{"formula": "CsSmO2", "sg": "P63/mmc", "case": "electrons", "xc": "HSE", "Seebeck coefficient at 900 K and a carrier concentration of 1e+18 cm⁻³ [μV/K]": -658, "Seebeck coefficient at 900 K and a carrier concentration of 1e+19 cm⁻³ [μV/K]": -460, "Seebeck coefficient at 900 K and a carrier concentration of 1e+20 cm⁻³ [μV/K]": -266, "Seebeck coefficient at 900 K and a carrier concentration of 1e+21 cm⁻³ [μV/K]": -99}
{"formula": "BaIrIn4", "sg": "Pmma", "case": "hole carriers", "xc": "r²SCAN + spin-orbit coupling", "remark": "The undoped crystal's own electrons and holes change the coefficient by 10 μV/K or more up to 10²⁰ per cm³ at 300 K, up to 10²¹ at 600 K and up to 10²¹ at 900 K, and the second set's often at heavier doping and lower temperature too. Those values hang on the overlap, and on giving electrons and holes the same relaxation time. HSE06 gives these bands no gap", "Seebeck coefficient at 900 K and a carrier concentration of 1e+18 cm⁻³ [μV/K]": 16, "Seebeck coefficient at 900 K and a carrier concentration of 1e+19 cm⁻³ [μV/K]": 16, "Seebeck coefficient at 900 K and a carrier concentration of 1e+20 cm⁻³ [μV/K]": 16, "Seebeck coefficient at 900 K and a carrier concentration of 1e+21 cm⁻³ [μV/K]": 12}
{"formula": "Ag2CO3", "sg": "P2_1/m", "case": "electrons in the conduction band", "xc": "HSE06 + spin-orbit coupling", "Seebeck coefficient at 900 K and a carrier concentration of 1e+18 cm⁻³ [μV/K]": -615, "Seebeck coefficient at 900 K and a carrier concentration of 1e+19 cm⁻³ [μV/K]": -418, "Seebeck coefficient at 900 K and a carrier concentration of 1e+20 cm⁻³ [μV/K]": -226, "Seebeck coefficient at 900 K and a carrier concentration of 1e+21 cm⁻³ [μV/K]": -74}
{"formula": "SnO", "sg": "Cmce", "case": "holes", "xc": "HSE06 + spin-orbit coupling", "Seebeck coefficient at 900 K and a carrier concentration of 1e+18 cm⁻³ [μV/K]": 746, "Seebeck coefficient at 900 K and a carrier concentration of 1e+19 cm⁻³ [μV/K]": 548, "Seebeck coefficient at 900 K and a carrier concentration of 1e+20 cm⁻³ [μV/K]": 352, "Seebeck coefficient at 900 K and a carrier concentration of 1e+21 cm⁻³ [μV/K]": 172}
{"formula": "SrGaAlTe4", "sg": "P4/nbm", "case": "hole carriers", "xc": "HSE06 + spin-orbit coupling", "Seebeck coefficient at 900 K and a carrier concentration of 1e+18 cm⁻³ [μV/K]": 652, "Seebeck coefficient at 900 K and a carrier concentration of 1e+19 cm⁻³ [μV/K]": 455, "Seebeck coefficient at 900 K and a carrier concentration of 1e+20 cm⁻³ [μV/K]": 264, "Seebeck coefficient at 900 K and a carrier concentration of 1e+21 cm⁻³ [μV/K]": 102}
{"formula": "CaGeO3 wollastonite", "sg": "P-1", "case": "hole carriers", "xc": "HSE06 + spin-orbit coupling", "remark": "The holes are so heavy that they may hop rather than move in bands, which the calculation assumes", "Seebeck coefficient at 900 K and a carrier concentration of 1e+18 cm⁻³ [μV/K]": 827, "Seebeck coefficient at 900 K and a carrier concentration of 1e+19 cm⁻³ [μV/K]": 629, "Seebeck coefficient at 900 K and a carrier concentration of 1e+20 cm⁻³ [μV/K]": 431, "Seebeck coefficient at 900 K and a carrier concentration of 1e+21 cm⁻³ [μV/K]": 234}
{"formula": "β-ZrMo2O8", "case": "electrons in the conduction band", "xc": "r²SCAN + spin-orbit coupling", "Seebeck coefficient at 900 K and a carrier concentration of 1e+18 cm⁻³ [μV/K]": -764, "Seebeck coefficient at 900 K and a carrier concentration of 1e+19 cm⁻³ [μV/K]": -565, "Seebeck coefficient at 900 K and a carrier concentration of 1e+20 cm⁻³ [μV/K]": -369, "Seebeck coefficient at 900 K and a carrier concentration of 1e+21 cm⁻³ [μV/K]": -184}
{"formula": "Ag2SeO3", "sg": "P2_1/c", "case": "hole carriers", "xc": "HSE06 + spin-orbit coupling", "Seebeck coefficient at 900 K and a carrier concentration of 1e+18 cm⁻³ [μV/K]": 843, "Seebeck coefficient at 900 K and a carrier concentration of 1e+19 cm⁻³ [μV/K]": 644, "Seebeck coefficient at 900 K and a carrier concentration of 1e+20 cm⁻³ [μV/K]": 446, "Seebeck coefficient at 900 K and a carrier concentration of 1e+21 cm⁻³ [μV/K]": 249}
{"formula": "In4P6N12S", "sg": "Cm", "case": "electrons in the conduction band", "xc": "HSE06 + spin-orbit coupling", "Seebeck coefficient at 900 K and a carrier concentration of 1e+18 cm⁻³ [μV/K]": -738, "Seebeck coefficient at 900 K and a carrier concentration of 1e+19 cm⁻³ [μV/K]": -542, "Seebeck coefficient at 900 K and a carrier concentration of 1e+20 cm⁻³ [μV/K]": -346, "Seebeck coefficient at 900 K and a carrier concentration of 1e+21 cm⁻³ [μV/K]": -157}
{"formula": "TmCuPb", "sg": "P6_3mc", "case": "hole carriers", "xc": "r²SCAN + spin-orbit coupling", "remark": "The undoped crystal's own electrons and holes change the coefficient by 10 μV/K or more up to 10²⁰ per cm³ at 300 K, up to 10²¹ at 600 K and up to 10²¹ at 900 K, and the second set's often at heavier doping and lower temperature too. Those values, of which some even have their sign reversed, hang on the overlap, and on giving electrons and holes the same relaxation time. r2SCAN can close a real gap. In the DFT code and without spin-orbit coupling, HSE06 gives these bands no gap", "Seebeck coefficient at 900 K and a carrier concentration of 1e+18 cm⁻³ [μV/K]": -33, "Seebeck coefficient at 900 K and a carrier concentration of 1e+19 cm⁻³ [μV/K]": -33, "Seebeck coefficient at 900 K and a carrier concentration of 1e+20 cm⁻³ [μV/K]": -32, "Seebeck coefficient at 900 K and a carrier concentration of 1e+21 cm⁻³ [μV/K]": 4}
{"formula": "SnSe2", "sg": "R-3m", "case": "hole carriers", "xc": "r²SCAN + spin-orbit coupling", "remark": "The undoped crystal's own electrons and holes change the coefficient by 10 μV/K or more up to 10¹⁹ per cm³ at 600 K and up to 10²⁰ at 900 K, and the second set's often at heavier doping and lower temperature too. Those values, of which some even have their sign reversed, hang on the gap, and on giving electrons and holes the same relaxation time. r2SCAN usually makes a gap too narrow. HSE06 gives these bands a gap of 0.95 eV", "Seebeck coefficient at 900 K and a carrier concentration of 1e+18 cm⁻³ [μV/K]": -131, "Seebeck coefficient at 900 K and a carrier concentration of 1e+19 cm⁻³ [μV/K]": 59, "Seebeck coefficient at 900 K and a carrier concentration of 1e+20 cm⁻³ [μV/K]": 408, "Seebeck coefficient at 900 K and a carrier concentration of 1e+21 cm⁻³ [μV/K]": 236}
{"formula": "Ge8Te7Se", "sg": "R3m", "case": "electrons in the conduction band", "xc": "r²SCAN + spin-orbit coupling", "remark": "The undoped crystal's own electrons and holes change the coefficient by 10 μV/K or more up to 10¹⁹ per cm³ at 600 K and up to 10¹⁹ at 900 K, and the second set's often at heavier doping and lower temperature too. Those values, of which some even have their sign reversed, hang on the gap, and on giving electrons and holes the same relaxation time. r2SCAN usually makes a gap too narrow. HSE06 gives these bands a gap of 0.52 eV", "Seebeck coefficient at 900 K and a carrier concentration of 1e+18 cm⁻³ [μV/K]": 75, "Seebeck coefficient at 900 K and a carrier concentration of 1e+19 cm⁻³ [μV/K]": -129, "Seebeck coefficient at 900 K and a carrier concentration of 1e+20 cm⁻³ [μV/K]": -249, "Seebeck coefficient at 900 K and a carrier concentration of 1e+21 cm⁻³ [μV/K]": -156}
{"formula": "Ag2GeTe3", "sg": "Cc", "case": "electrons in the conduction band", "xc": "HSE06 + spin-orbit coupling", "Seebeck coefficient at 900 K and a carrier concentration of 1e+18 cm⁻³ [μV/K]": -110, "Seebeck coefficient at 900 K and a carrier concentration of 1e+19 cm⁻³ [μV/K]": -222, "Seebeck coefficient at 900 K and a carrier concentration of 1e+20 cm⁻³ [μV/K]": -180, "Seebeck coefficient at 900 K and a carrier concentration of 1e+21 cm⁻³ [μV/K]": -78}
{"formula": "BaTe3", "sg": "P-42_1m", "case": "hole carriers", "xc": "HSE06 + spin-orbit coupling", "Seebeck coefficient at 900 K and a carrier concentration of 1e+18 cm⁻³ [μV/K]": 770, "Seebeck coefficient at 900 K and a carrier concentration of 1e+19 cm⁻³ [μV/K]": 587, "Seebeck coefficient at 900 K and a carrier concentration of 1e+20 cm⁻³ [μV/K]": 389, "Seebeck coefficient at 900 K and a carrier concentration of 1e+21 cm⁻³ [μV/K]": 193}
{"formula": "TiSn7O16", "sg": "Immm", "case": "electrons in the conduction band", "xc": "HSE06 + spin-orbit coupling", "Seebeck coefficient at 900 K and a carrier concentration of 1e+18 cm⁻³ [μV/K]": -480, "Seebeck coefficient at 900 K and a carrier concentration of 1e+19 cm⁻³ [μV/K]": -286, "Seebeck coefficient at 900 K and a carrier concentration of 1e+20 cm⁻³ [μV/K]": -120}
{"formula": "Ca2InVO6", "sg": "P21/c", "case": "holes", "xc": "r²SCAN + spin-orbit coupling", "Seebeck coefficient at 900 K and a carrier concentration of 1e+18 cm⁻³ [μV/K]": 894, "Seebeck coefficient at 900 K and a carrier concentration of 1e+19 cm⁻³ [μV/K]": 696, "Seebeck coefficient at 900 K and a carrier concentration of 1e+20 cm⁻³ [μV/K]": 497, "Seebeck coefficient at 900 K and a carrier concentration of 1e+21 cm⁻³ [μV/K]": 300}
{"formula": "SiO2", "sg": "Cc", "case": "electrons in the conduction band", "xc": "HSE06 + spin-orbit coupling", "Seebeck coefficient at 900 K and a carrier concentration of 1e+18 cm⁻³ [μV/K]": -560, "Seebeck coefficient at 900 K and a carrier concentration of 1e+19 cm⁻³ [μV/K]": -363, "Seebeck coefficient at 900 K and a carrier concentration of 1e+20 cm⁻³ [μV/K]": -177}
{"formula": "BaPt2S4", "sg": "P2_1/m", "case": "hole carriers", "xc": "HSE06 + spin-orbit coupling", "Seebeck coefficient at 900 K and a carrier concentration of 1e+18 cm⁻³ [μV/K]": 764, "Seebeck coefficient at 900 K and a carrier concentration of 1e+19 cm⁻³ [μV/K]": 566, "Seebeck coefficient at 900 K and a carrier concentration of 1e+20 cm⁻³ [μV/K]": 367, "Seebeck coefficient at 900 K and a carrier concentration of 1e+21 cm⁻³ [μV/K]": 170}
{"formula": "GaAl2As3", "sg": "Cc", "case": "hole carriers", "xc": "HSE06 + spin-orbit coupling", "Seebeck coefficient at 900 K and a carrier concentration of 1e+18 cm⁻³ [μV/K]": 660, "Seebeck coefficient at 900 K and a carrier concentration of 1e+19 cm⁻³ [μV/K]": 462, "Seebeck coefficient at 900 K and a carrier concentration of 1e+20 cm⁻³ [μV/K]": 271, "Seebeck coefficient at 900 K and a carrier concentration of 1e+21 cm⁻³ [μV/K]": 118}
{"formula": "Sr2ZnSbP", "sg": "P21/m", "case": "holes", "xc": "r²SCAN + spin-orbit coupling", "remark": "The undoped crystal's own electrons and holes change the coefficient by 10 μV/K or more up to 10¹⁸ per cm³ at 900 K, and the second set's often at heavier doping and lower temperature too. Those values hang on the gap, and on giving electrons and holes the same relaxation time. r2SCAN usually makes a gap too narrow. HSE06 gives these bands a gap of 0.97 eV", "Seebeck coefficient at 900 K and a carrier concentration of 1e+18 cm⁻³ [μV/K]": 286, "Seebeck coefficient at 900 K and a carrier concentration of 1e+19 cm⁻³ [μV/K]": 310, "Seebeck coefficient at 900 K and a carrier concentration of 1e+20 cm⁻³ [μV/K]": 146}
{"formula": "Rb2SnO2", "sg": "P2_12_12_1", "case": "hole carriers", "xc": "r²SCAN + spin-orbit coupling", "Seebeck coefficient at 900 K and a carrier concentration of 1e+18 cm⁻³ [μV/K]": 711, "Seebeck coefficient at 900 K and a carrier concentration of 1e+19 cm⁻³ [μV/K]": 513, "Seebeck coefficient at 900 K and a carrier concentration of 1e+20 cm⁻³ [μV/K]": 316, "Seebeck coefficient at 900 K and a carrier concentration of 1e+21 cm⁻³ [μV/K]": 131}
{"formula": "Cd2TeSe", "sg": "P-4m2", "case": "electrons in the conduction band", "xc": "r²SCAN + spin-orbit coupling", "Seebeck coefficient at 900 K and a carrier concentration of 1e+18 cm⁻³ [μV/K]": -338, "Seebeck coefficient at 900 K and a carrier concentration of 1e+19 cm⁻³ [μV/K]": -168}
{"formula": "La2O2(O2)", "sg": "C2/m", "case": "electrons in the conduction band", "xc": "r²SCAN + spin-orbit coupling", "Seebeck coefficient at 900 K and a carrier concentration of 1e+18 cm⁻³ [μV/K]": -729, "Seebeck coefficient at 900 K and a carrier concentration of 1e+19 cm⁻³ [μV/K]": -531, "Seebeck coefficient at 900 K and a carrier concentration of 1e+20 cm⁻³ [μV/K]": -334, "Seebeck coefficient at 900 K and a carrier concentration of 1e+21 cm⁻³ [μV/K]": -152}
{"formula": "rock salt CaS", "case": "hole carriers", "xc": "r²SCAN + spin-orbit coupling", "Seebeck coefficient at 900 K and a carrier concentration of 1e+18 cm⁻³ [μV/K]": 709, "Seebeck coefficient at 900 K and a carrier concentration of 1e+19 cm⁻³ [μV/K]": 511, "Seebeck coefficient at 900 K and a carrier concentration of 1e+20 cm⁻³ [μV/K]": 317, "Seebeck coefficient at 900 K and a carrier concentration of 1e+21 cm⁻³ [μV/K]": 147}
{"formula": "As2SO6", "sg": "P2_12_12", "case": "hole carriers", "xc": "r²SCAN + spin-orbit coupling", "Seebeck coefficient at 900 K and a carrier concentration of 1e+18 cm⁻³ [μV/K]": 725, "Seebeck coefficient at 900 K and a carrier concentration of 1e+19 cm⁻³ [μV/K]": 527, "Seebeck coefficient at 900 K and a carrier concentration of 1e+20 cm⁻³ [μV/K]": 330, "Seebeck coefficient at 900 K and a carrier concentration of 1e+21 cm⁻³ [μV/K]": 150}
{"formula": "SrZnSn", "sg": "P6_3/mmc", "case": "electrons in the conduction band", "xc": "r²SCAN + spin-orbit coupling", "remark": "The undoped crystal's own electrons and holes change the coefficient by 10 μV/K or more up to 10²¹ per cm³ at 300 K, up to 10²¹ at 600 K and up to 10²¹ at 900 K, and the second set's often at heavier doping and lower temperature too. Those values hang on the overlap, and on giving electrons and holes the same relaxation time. r2SCAN can close a real gap. HSE06 gives these bands no gap", "Seebeck coefficient at 900 K and a carrier concentration of 1e+18 cm⁻³ [μV/K]": -20, "Seebeck coefficient at 900 K and a carrier concentration of 1e+19 cm⁻³ [μV/K]": -21, "Seebeck coefficient at 900 K and a carrier concentration of 1e+20 cm⁻³ [μV/K]": -34, "Seebeck coefficient at 900 K and a carrier concentration of 1e+21 cm⁻³ [μV/K]": -95}
{"formula": "ZnInGaO4", "sg": "Cmcm", "case": "hole carriers", "xc": "r²SCAN + spin-orbit coupling", "Seebeck coefficient at 900 K and a carrier concentration of 1e+18 cm⁻³ [μV/K]": 816, "Seebeck coefficient at 900 K and a carrier concentration of 1e+19 cm⁻³ [μV/K]": 618, "Seebeck coefficient at 900 K and a carrier concentration of 1e+20 cm⁻³ [μV/K]": 420, "Seebeck coefficient at 900 K and a carrier concentration of 1e+21 cm⁻³ [μV/K]": 224}
{"formula": "Ta2Pt3S8", "sg": "Pbam", "case": "electrons in the conduction band", "xc": "r²SCAN + spin-orbit coupling", "remark": "The undoped crystal's own electrons and holes change the coefficient by 10 μV/K or more up to 10¹⁹ per cm³ at 900 K, and the second set's often at heavier doping and lower temperature too. Those values hang on the gap, and on giving electrons and holes the same relaxation time. r2SCAN usually makes a gap too narrow. HSE06 gives these bands a gap of 1.15 eV", "Seebeck coefficient at 900 K and a carrier concentration of 1e+18 cm⁻³ [μV/K]": -406, "Seebeck coefficient at 900 K and a carrier concentration of 1e+19 cm⁻³ [μV/K]": -452, "Seebeck coefficient at 900 K and a carrier concentration of 1e+20 cm⁻³ [μV/K]": -268, "Seebeck coefficient at 900 K and a carrier concentration of 1e+21 cm⁻³ [μV/K]": -83}
{"formula": "Be2(BO3)(OH)", "sg": "Pbca", "case": "electrons", "xc": "r²SCAN + spin-orbit coupling", "Seebeck coefficient at 900 K and a carrier concentration of 1e+18 cm⁻³ [μV/K]": -562, "Seebeck coefficient at 900 K and a carrier concentration of 1e+19 cm⁻³ [μV/K]": -365, "Seebeck coefficient at 900 K and a carrier concentration of 1e+20 cm⁻³ [μV/K]": -182}
{"formula": "Ba4Nb2O9", "sg": "P6_3/m", "case": "electrons in the conduction band", "xc": "r²SCAN + spin-orbit coupling", "Seebeck coefficient at 900 K and a carrier concentration of 1e+18 cm⁻³ [μV/K]": -742, "Seebeck coefficient at 900 K and a carrier concentration of 1e+19 cm⁻³ [μV/K]": -543, "Seebeck coefficient at 900 K and a carrier concentration of 1e+20 cm⁻³ [μV/K]": -346, "Seebeck coefficient at 900 K and a carrier concentration of 1e+21 cm⁻³ [μV/K]": -155}
{"formula": "Bi2(SeO3)2(SeO4)", "sg": "C2/c", "case": "holes", "xc": "r²SCAN + spin-orbit coupling", "remark": "The holes are so heavy that they may hop rather than move in bands, which the calculation assumes", "Seebeck coefficient at 900 K and a carrier concentration of 1e+18 cm⁻³ [μV/K]": 814, "Seebeck coefficient at 900 K and a carrier concentration of 1e+19 cm⁻³ [μV/K]": 616, "Seebeck coefficient at 900 K and a carrier concentration of 1e+20 cm⁻³ [μV/K]": 417, "Seebeck coefficient at 900 K and a carrier concentration of 1e+21 cm⁻³ [μV/K]": 220}
{"formula": "SrPdTeO6", "sg": "P312", "case": "electrons in the conduction band", "xc": "r²SCAN + spin-orbit coupling", "Seebeck coefficient at 900 K and a carrier concentration of 1e+18 cm⁻³ [μV/K]": -811, "Seebeck coefficient at 900 K and a carrier concentration of 1e+19 cm⁻³ [μV/K]": -613, "Seebeck coefficient at 900 K and a carrier concentration of 1e+20 cm⁻³ [μV/K]": -415, "Seebeck coefficient at 900 K and a carrier concentration of 1e+21 cm⁻³ [μV/K]": -217}